Calculated properties

1. reaction Ir(EtCp)(cod)* → Ir(cyclo[C(CHCH3)CHCHCHCH])(cod)* + H* on Ir(111) precovered with 0.6 (EtCp) per nm², 1.61 nm² cell, cod: 1,5-cyclooctadiene: RPBE//rev-vdW-DF2 (remark: any barrier to entering the layer is left out) TS energy vs. gas-phase reactant 1.66 eV